| crystal | theory | remark | shortest bond from adsorbate Al to surface Ru [Å] | shortest bond from adsorbate Al to surface Al [Å] | shortest bond from adsorbate C to surface Ru [Å] | shortest bond from adsorbate C to surface Al [Å] | longest Al-C bond length within the adsorbate [Å] | longest C-C bond length within the adsorbate [Å] |
|---|---|---|---|---|---|---|---|---|
| Al(EtCp)(CH3) adsorbed on Al/Ru-terminated RuAl(110) | rev-vdW-DF2 | an adsorbate's ring lies on the surface, and has nearly left its metal; some starts fell apart, so it may be short-lived | 2.52 | 2.61 | 2.23 | 2.27 | 2.25 | 1.53 |